Compound  Space group  System  Theory  Remark  Result
ZrS2  P-3m1  -  LDA  -  lowest Γ-point phonon frequency excluding acoustic modes (imaginary reported as negative) 162.5 cm-1
CuAl  R3̄m, No. 166  +1.2% [0001] uniaxial strain  PET-OMat-S (machine-learned potential)  -  lowest Γ-point phonon frequency excluding acoustic modes (imaginary reported as negative) 146.1 cm-1
MoGeSi  Cmcm  -2% biaxial strain in the (010) plane  GGA-PBE  -  density of states within about 0.2 eV of the Fermi energy 0.159 states/eV per atom; ΔE vs. the undeformed cell 16.03 meV atom⁻¹; ⟨σ∥⟩ (tension positive) -8.958 GPa
Cu₂TaYSi₄  P4mm, No. 99  -  rSCAN  doubtful: it includes the strain energy of another functional's geometry  formation energy from the elements -0.37 eV/atom
Si₂CGe  P3m1, No. 156  +3% (0001) biaxial strain  GFN1-xTB (tight binding)  -  density of states within about 0.2 eV of the Fermi energy 0.166 states/eV per atom; mean Fermi velocity ⟨vF⟩ 2.604 10⁵ m/s; ΔE vs. the undeformed cell 17.52 meV atom⁻¹; ⟨σ∥⟩ (tension positive) 5.025 GPa
β-RuTa  -  -  r²SCAN  -  density of states within about 0.2 eV of the Fermi energy 1.470 states/eV per atom; mean Fermi velocity ⟨vF⟩ 3.157 10⁵ m/s
ZnCdTe₂  R3m, No. 160  -  GGA-PBE  without LO-TO splitting  highest Γ-point phonon frequency 164 cm-1
SnZrPb₂O₆  P4/mmm, No. 123  -  GGA-PBE  -  electron effective mass m* 0.29 mₑ
VNbO4  Cmmm  -  GGA-PBE  -  density of states within about 0.2 eV of the Fermi energy 0.562 states/eV per atom; spin polarization around the Fermi energy 82.81 %; highest spin moment of any atom 1.495 μ_B
As₂STe₂  R3m, No. 160  -  PET-OMAD-S+D3(BJ) (machine-learned potential)  without LO-TO splitting  highest Γ-point phonon frequency 226 cm-1
InTe  C2/m  -3% biaxial strain in the (001) plane  PBE+D3(BJ)  -  lowest Γ-point phonon frequency excluding acoustic modes (imaginary reported as negative) 48.38 cm-1
InGa5Al2N8  I-4m2  +1% biaxial strain in the (001) plane  PBE0@PBE  -  calculated direct band gap 3.497 eV